First-principles data

| formula | symmetry | system | method | E_latt (HSE06, no vdW correction) [kJ/mol] |
|---|---|---|---|---|
| tetraphosphorus octoxide (P4O8) | C2/c, No. 15 | scheme: MBD, parts: molecules | HSE06 without dispersion (on r2SCAN+D4's structures) | 17.9 |